Simulation summary

r2SCAN meta-GGA run on Ag (space group Fm-3m), Cl trapped at a vacancy, Cl next to 12 Ag finished: energy quantum of the softest of the three localised chlorine vibrations with the host held fixed = 14 meV, Cl vibrational energy ħω (middle of three modes, frozen host lattice) = 14 meV, highest of the three localised-mode energies of chlorine (frozen host) = 14 meV